Task: estimate the rev-vdW-DF2//r2SCAN+rVV10 result for the etch step (*O)SiF2(CH3) + HF(g) → *OH + SiF3(CH3)(g) (HF breaking the last Si-O back bond) on α-cristobalite SiO2(101) with 4.9 single silanols per nm² (1.63 nm² cell) (remark: r2SCAN+rVV10 missed its lab check on barriers).
Answer: activation barrier relative to the adsorbed reactants 1.15 eV, energy of the transition state with respect to the infinitely separated reactants 0.60 eV and ΔE‡_rev (adsorbed products → TS) 0.98 eV

Q: What does HSE06-D3(BJ)//r2SCAN+rVV10 with a ωB97M-V cluster correction give for the reaction GeH3(g) + H* → GeH4(g) (abstraction by a radical) at a surface Si atom on Si(111) surface covered with adsorbed hydrogen (1.15 nm² cell) (remark: r2SCAN+rVV10 missed its lab check on barriers; a barrierless path may exist)?
A: The activation barrier relative to the adsorbed state is 0.20 eV, the ETS − E(separated reactants) is -0.08 eV, the ΔE‡_rev (adsorbed products) is 0.33 eV and the energetic span of the reaction path, desorption included (largest rise from any state to a later one) is 0.21 eV.

Q: What does RPBE//r2SCAN+rVV10 give for the reaction Si2H5* + H* → SiH2* + SiH4(g) (elimination from an adsorbed fragment; the group's SiH3 leaves with the other site's H, and its Si atom bonds to that site) at the two atoms of one dimer (Ge-Si2H5 and Ge-H) on H/Ge(001)-(2×1), H-covered everywhere but the reaction site (2.56 nm² cell) (remark: not checked against measurements; a lower path may exist; a spin crossing wasn't calculated)?
A: The energy barrier from a local minimum to a saddle point, largest along the path is 2.17 eV and the ΔE‡_rev, largest rise from a minimum to a saddle is 1.07 eV.